Compound & Space group & Case & Method & Quadrupole coupling eQVzz/h of ²⁷Al [MHz] & Net spin on the atom (in its Voronoi cell) [electrons] \\
\hline
wurtzite AlN & P63mc & Ge on Al's site next to Mg on Al's site, charge +1, spin 1/2, about Cs symmetry, nucleus: Al with 4 N at 1.87 to 1.91 Å, 1.91 Å from the atom with the most spin & PBEsol on HSE06 geometries & 4.25 & 0.001 \\
alpha-Al$_2$O$_3$ & R$\bar{3}$c, No. 167 & hafnium-for-aluminum substitution adjacent to a zirconium-for-aluminum substitution, charge -1, spin 1/2, about C1 symmetry, nucleus: Al with 6 O at 1.82 to 1.99 Å, 3.5 Å from the atom with the most spin & DD-PBE0 on HSE06 geometries & -4.14 & 0.005 \\